near-interface Sb_Si defect on a Si DB site (three N neighbors) in the SiO2/Si3N4 stack, 2.0 Å from interface 1 on the amorphous Si3N4 side / r2SCAN (remark: one site in one model; a metastable level in HSE06; the defect moves or rebonds away from this site; the same calculation in HSE06 missed its lab check) / (-1/-2) charge transition level above the a-Si3N4 VBM 2.39 eV